Simulation summary

rhombohedral Al1 Zn1 (10-14) surface (space group R-3m); the study of adsorption in HSE06 (starting from r2SCAN's structures); adsorption energy of Cl by HSE06 -1.23 eV
monoclinic Li9 N30 Ti20 (010) surface (space group C2/m); the study of adsorption in HSE06 (starting from r2SCAN's structures); adsorption energy of Cl by HSE06 -2.94 eV
rhombohedral Li1 N5 Ta2 Ti2 (0001) surface (space group R-3m); the study of adsorption in HSE06 (starting from r2SCAN's structures); adsorption energy of Cl by HSE06 -0.67 eV
tetragonal Al5 Ga2 Ti2 (001) surface (space group I4/mmm); the study of adsorption in HSE06 (starting from r2SCAN's structures); adsorption energy of Cl by HSE06 -0.92 eV
orthorhombic Sc1 Si6 Ti2 (010) surface (space group Cmcm); the study of adsorption in HSE06 (starting from r2SCAN's structures); adsorption energy of Cl by HSE06 -1.06 eV; adsorption energy of OH by HSE06 -0.57 eV; adsorption energy of Cl less that of OH by HSE06 -0.49 eV